Ta(NMe2)5 adsorbed on bare Pd(111), coverage 0.95 per nm², intact
functional: r²SCAN+rVV10
remark: partly dissociated, with a bond stretched by over 18%
shortest adsorbate–surface Ta–Pd distance: 2.79 angstrom
shortest adsorbate–surface N–Pd distance: 2.08 angstrom
largest Ta-N bond length change, adsorbed minus free molecule: 0.380 angstrom
largest C-N bond length change, adsorbed minus free molecule: 0.024 angstrom
largest C-H bond length change, adsorbed minus free molecule: 0.019 angstrom